DFT results

Li2MgCd3 (Cmmm) was studied in r²SCAN, where its formation energy from the elements equals -0.21 eV per atom. Within PBEsol, LiBa4Ta3O12 (No. 160) (window: 120 400) is found to have a position of the strongest Raman peak between 120 and 400 cm⁻¹ of 259 cm-1, a scattering efficiency S of the strongest band at Raman shifts from 120 to 400 cm⁻¹ of 156.5 10⁻⁹ per cm and steradian, a Raman efficiency summed over all non-longitudinal modes between 120 and 400 cm⁻¹ of 398.3 10⁻⁹ per cm and steradian, an integrated intensity of the strongest Raman peak between 120 and 400 cm⁻¹ relative to the whole spectrum of 7 % and a maximum zone-center phonon frequency without the nonanalytic correction of 813 cm-1.